Simulation summary

## SiC (space group P63mc, hexagonal), silicon recoil atom, 4H polytype, struck atom on one of the polytype's inequivalent sites, 4-fold coordinated by C, 192 atoms in the cell, 0 K, knock-on direction roughly 3° from [11-20], 37° away from a bond, line passing 0.2 Å from the Si atom 3.1 Å ahead, single 56.3 eV recoil trajectory
DFT-r2SCAN results
remark: not checked against measurements
energy stored in the relaxed damage: 11.78 eV

## AlF3, aluminum recoil atom, α-AlF3, 6-fold F-coordinated knock-on atom, 176-atom supercell, 0 K, kick direction about 3° from [0001], 52° from the nearest bond, impact parameter 1.4 Å to the F atom 1.1 Å ahead, a single 9.09 eV recoil event
DFT-r2SCAN results
remark: not checked against measurements
energy stored in the relaxed damage: 5.38 eV

## GaN (space group P63mc, hexagonal), nitrogen recoil atom, one trajectory in a 192-atom wurtzite supercell at 0 K, primary knock-on atom bound to 4 Ga and given 74 eV of kinetic energy, impulse approx. 3° from [000-1] and 3° from aiming at a bonded neighbour, launch line offset 0.1 Å from the Ga atom 1.9 Å ahead
DFT-r2SCAN results
remark: not checked against measurements
energy stored in the relaxed damage: 8.16 eV

## BN (space group F-43m, cubic), nitrogen recoil atom, 29.7 eV transferred to an atom coordinated to 4 B, single event, 184 atoms per cell, 0 K, initial momentum along [0.17 -1 0.01], 48° off the direction to a bonded atom, N lying 3.6 Å downrange at a lateral offset of 0.6 Å
DFT-r2SCAN results
remark: not checked against measurements
energy stored in the relaxed damage: 15.42 eV